At the DFT-PBE level, W3CrO12 (Pmmm) shows a volume of 13.5 A^3/atom. According to DFT (r2SCAN), Al2PAs (#160) (+1% biaxial strain parallel to (0001)) has a calculated E_gap of 1.79 eV. At the MACE-MPA-0 (machine-learned potential) level, Na9Ga4 (#63) (+2% biaxial strain parallel to (001)) shows a volume of 27.5 A^3/atom. According to DFT-PBEsol, double perovskite Cs2NaScCl6 (#225) has a mass density of 3.212 g cm⁻³, an average nearest-neighbour interatomic distance of 2.741 Å, a lattice constant a of 10.41 Å and an avg. NN distance at the Cl site (2 neighbors) of 2.604 Å. Experiment gives it a = 10.488 Å (elpasolite (cubic K2NaAlF6 type), powder X-ray diffraction). At the HSE06@PBE level, a sheet of GeS (uniaxial strain of +0.75% parallel to the shortest primitive vector) shows an E_vac − E_VBM of 5.49 eV. According to DFT-PBEsol, RuCoAl (#107) has a volume of 12.5 A^3/atom. According to DFT-PBE, Cu3Au-type Mg3In has a Poisson's ratio (Voigt–Reuss–Hill average) of 0.295, a polycrystalline longitudinal sound velocity of 4.327 km s⁻¹, a polycrystalline transverse sound velocity of 2.332 km s⁻¹ and a θ_D^el of 273.1 K. According to DFT-PBEsol, TaMo (#221) (remark: doubtful: the average over energy may be far from the value at the Fermi level itself, and can even change the other way) has a density of states within about 0.4 eV of the Fermi energy of 0.739 states/eV per atom. At the PBE+D4 level, In4GaBi5 (R3m) (+2.25% biaxial strain in the (0001) plane) (remark: doubtful) shows a density of states within about 0.2 eV of the Fermi energy of 0.146 states/eV per atom. According to DFT-PBE, Mn2ZnTe3 (#164) (uniaxial strain ε = -1% along [0001]) has a net magnetic moment μ of 1.38 μ_B/atom. According to DFT-PBEsol, BaAl2PbO6 (#123) (at a pressure of 1.5 GPa) has a volume of 11.0 A^3/atom. At the DFT-PBEsol level, PdNi2 (#71) (+2% biaxial strain parallel to (010)) shows a density of states within about 0.2 eV of the Fermi energy of 1.651 states/eV per atom, a spin polarization near the Fermi level of -80.70 %, a largest on-site spin moment of 0.708 μ_B, an energy difference ΔE with respect to the unstrained lattice of 5.039 meV atom⁻¹ and a mean biaxial stress (tension positive) of 3.148 GPa. At the DFT-PBEsol level, SnSe2 (#122) (fixed SnS2 cell) (remark: doubtful) shows an ε(0) of 16.4. In the lab, unstrained SnSe2 (P-3m1) shows a static permittivity of 10 (along c, infrared reflectivity). According to DFT (LDA), GaAl5As6 (#25) (uniaxial strain ε = +2% along [010]) has a calculated minimum direct energy gap of 1.199 eV. At the PET-MAD-S 1.6+D3(BJ) (machine-learned potential) level, 1T-HfS2 (#164) (-2% biaxial strain parallel to (0001)) shows a volume of 21.7 A^3/atom. At the HSEsol level, LaSb5O12 (#166) (biaxially strained by +2.4% in the (0001) plane, cell otherwise fixed) shows a calculated E_gap of 4.18 eV. At the DFT-PBEsol level, Zn3SeTe2 (#164) shows a density of states within about 0.2 eV of the Fermi energy of 0.386 states/eV per atom. At the SevenNet-l3i5 (machine-learned potential) level, PbFe2TiO6 (#146) (remark: without LO-TO splitting) shows a highest phonon wavenumber at q = 0 (without LO–TO splitting) of 630 1/cm. At the DFT-PBEsol level, TiV2NbO8 (#35) (uniaxial strain ε = -3% along [001]) shows a net magnetic moment μ of 0.25 μ_B/atom. At the DFT-PBE level, R8 Si (uniaxial strain ε = -1% along [0001]) shows a mean ε_trans of 0.180 %. According to DFT (r2SCAN), HfTi2W3N6 (#156) has a lattice constant a of 2.890 Å, a unit-cell edge length c of 16.96 Å, a mass density of 12.31 g cm⁻³ and an average nearest-neighbour interatomic distance of 2.174 Å. At the PET-OMAD-S (machine-learned potential) level, Cd3PbS4 (#221) (remark: without LO-TO splitting) shows a highest phonon wavenumber at q = 0 (without LO–TO splitting) of 229 1/cm. At the WC level, In2GaAlO6 (#187) (remark: doubtful: it includes the strain energy of another functional's geometry) shows a formation energy of -2.04 eV per atom. At the revPBE level, Mn4Pd2AlBi (#8) (remark: not the ground state) shows a density of states within about 0.2 eV of the Fermi energy of 0.758 states/eV per atom, a spin polarization near the Fermi level of -48.30 % and a largest on-site spin moment of 3.985 μ_B. According to DFT-PBE, Mo10RuFe4 (Amm2) has a volume of 14.3 A^3/atom. At the revPBE level, AuInSi (#107) shows a density of states within about 0.2 eV of the Fermi energy of 0.420 states/eV per atom and an average Fermi velocity of 10.31 10⁵ m/s. According to GFN1-xTB (tight binding), InGa2BAs4 (#156) has a K_0 of 73 GPa. At the DFT-PBE level, ReO3-type WO3 (+0.75% biaxial strain parallel to (110)) shows an energy difference ΔE with respect to the unstrained lattice of 2.109 meV atom⁻¹ and a mean biaxial stress (tension positive) of 3.130 GPa. At the DFT-PBEsol level, Mn4GaAlC2 (#187) shows a density of states within about 0.2 eV of the Fermi energy of 0.630 states/eV per atom, a spin polarization near the Fermi level of -19.82 % and a largest on-site spin moment of 1.714 μ_B. According to MACE-MPA-0 (machine-learned potential), NbSi4C5 (Imm2) (remark: without LO-TO splitting) has a highest phonon wavenumber at q = 0 (without LO–TO splitting) of 704 1/cm. According to DFT-PBEsol, ZrHfSiO6 (#3) (uniaxial strain ε = +3% along [010]) has an electron effective mass of 0.63 mₑ. At the MACE-MPA-0 (machine-learned potential) level, hexagonal YFeO3 (#194) (biaxially strained by +4.5% in the (0001) plane, cell otherwise fixed) (remark: not the ground state) shows an energy difference ΔE with respect to the unstrained lattice of 50.85 meV atom⁻¹ and a mean biaxial stress (tension positive) of 12.59 GPa.